Computed values

H_i in low-density a-InGaZnO4 (ρ = 4.75 g/cm³), mean over samples
functional: HISS
remark: a learned potential made the glass; not checked against measurements
(+1/-1) CTL below the CBM (minimum-energy site for each charge, hydridic H only at -1): -0.28 eV
energy of the conduction band minimum relative to the (+1/-1) transition level, between each charge state's most favourable site: -0.03 eV